## Si, complex formed by substitutional Au and substitutional N, charge -1, spin 1/2, about Cs symmetry, nucleus: Si with 4 Si at 2.31 to 2.36 Å, 3.83 Å from the atom with the most spin, mean of 2 alike
HSE06 results
net spin on the atom (in its Voronoi cell): 0.018 electrons
net s spin on the atom (in its PAW sphere): 0.002 electrons
net p spin on the atom (in its PAW sphere): 0.007 electrons

## α-quartz SiO2 (space group P3_221, no. 154), substitutional Au impurity at the Si site, charge -2, spin 1/2, about C1 symmetry, nucleus: Au with 4 O at 1.97 to 2.38 Å, part of the defect and with the most spin
DD-PBE0 on HSE06 geometries results
net spin on the atom (in its Voronoi cell): 0.661 electrons

## beta-Si3N4 (space group P63/m), Fe on Si's site, charge -1, spin 5/2, about Cs symmetry, nucleus: Si with 4 N at 1.68 to 1.75 Å, 3.05 Å from the atom with the most spin, mean of 2 alike
HSE06 results
net spin on the atom (in its Voronoi cell): 0.014 electrons
net s spin on the atom (in its PAW sphere): 0.002 electrons
net p spin on the atom (in its PAW sphere): 0.004 electrons
net d spin on the atom (in its PAW sphere): 0.005 electrons

## Ge, B–vacancy pair, at the measured lattice, charge 0, spin 1/2, about Cs symmetry, nucleus: Ge with 4 Ge at 2.45 to 2.46 Å, 6.26 Å from the atom with the most spin, mean of 2 alike
DD-PBE0 on HSE06 geometries results
remark: sensitive to the k-mesh
net spin on the atom (in its Voronoi cell): 0.019 electrons

## 3C-SiC (space group F-43m, no. 216), carbon–silicon divacancy, 3C polytype, charge -1, spin 1/2, about Cs symmetry, nucleus: Si with 4 C at 1.83 to 1.91 Å, 1.83 Å from the atom with the most spin, mean of 2 alike
r2SCAN on HSE06 geometries results
net spin on the atom (in its Voronoi cell): 0.007 electrons

## monoclinic HfO2, Ru in an interstitial position, charge +2, spin 1, about Ci symmetry, nucleus: Hf with 7 O at 2.03 to 2.23 Å, 3.8 Å from the atom with the most spin, mean of 2 alike
HSE06 results
remark: the ground state is unsure
net spin on the atom (in its Voronoi cell): 0.003 electrons
net d spin on the atom (in its PAW sphere): 0.003 electrons

## zircon-type HfSiO4, substitutional B impurity at the Si site, charge +1, spin 1, about C2v symmetry, nucleus: Hf with 8 O at 2.11 to 2.28 Å, 3.99 Å from the atom with the most spin
HSE06 results
remark: a lower, rearranged state exists
net spin on the atom (in its Voronoi cell): 0.002 electrons
net d spin on the atom (in its PAW sphere): 0.002 electrons

## alpha-Al2O3, complex formed by a substitutional C impurity at the Al site and an Al-site vacancy, charge 0, spin 1, about C1 symmetry, nucleus: C with 3 O at 1.28 to 1.29 Å, part of the defect, 6.52 Å from the atom with the most spin
r2SCAN on HSE06 geometries results
remark: the ground state is unsure
net spin on the atom (in its Voronoi cell): -0.001 electrons

## InGaZnO4 (space group P2/m, no. 10), complex formed by F in an interstitial position and F in an interstitial position, Ga and Zn ordered in rows, charge -1, spin 1/2, about Cs symmetry, nucleus: In with 6 O at 2.14 to 2.24 Å, 3.12 Å from the atom with the most spin
r2SCAN on HSE06 geometries results
remark: this charge is never the stable one
net spin on the atom (in its Voronoi cell): -0.003 electrons

## sinoite (Si2N2O), complex formed by a substitutional P impurity at the Si site and H in an interstitial position, charge -1, spin 1/2, about C1 symmetry, nucleus: P with 1 O at 1.63 Å and 1 N at 1.76 Å, part of the defect and with the most spin
HSE06 results
remark: this charge is never the stable one
net spin on the atom (in its Voronoi cell): 0.676 electrons
net s spin on the atom (in its PAW sphere): 0.019 electrons
net p spin on the atom (in its PAW sphere): 0.409 electrons
net d spin on the atom (in its PAW sphere): 0.009 electrons

## hexagonal La2O3 (space group P-3m1, no. 164), oxygen divacancy, charge -2, spin 1, on the O site with 6 La at a mean 2.73 Å and the O site with 4 La at a mean 2.39 Å, about Cs symmetry, nucleus: La with 6 O at 2.41 to 3.05 Å, with the most spin
PBEsol on HSE06 geometries results
net spin on the atom (in its Voronoi cell): 0.417 electrons

## zinc-blende SiGe (space group F-43m, no. 216), C in an interstitial position, an ordered alloy, charge +1, spin 1/2, about C2v symmetry, nucleus: Si with 4 Ge at 2.39 to 2.40 Å, 9.17 Å from the atom with the most spin, mean of 4 alike
r2SCAN on HSE06 geometries results
remark: sensitive to the k-mesh
net spin on the atom (in its Voronoi cell): 0.004 electrons